DFT results

α-cristobalite SiO2(101) with 4.9 single silanols per nm², band of the O-H stretch of hydrogen-bonded OH bonded to Si (the higher in wavenumber of 2 such; one mode per cell) at the reacting site before the step Ge-O-H* + Hf(NMe2)4 → Ge-O-Hf(NMe2)3* + HNMe2 (earlier: GeCl4 binds at O-H and loses Cl as HCl, then H2O replaces the grafted group's Cl with OH, releasing HCl (three times)), 1.6 nm² cell by rev-vdW-DF2 (remark: not checked against measurements) => infrared band strength per cell for out-of-plane polarisation 170 km/mol
interstitial Ag in amorphous HfSiO4, defect charge +1, ensemble average over cells by HSE06 on r2SCAN geometries (remark: not checked against measurements; a learned potential made the glass) => energy barrier to migrate 10 Å from the most stable site 1.39 eV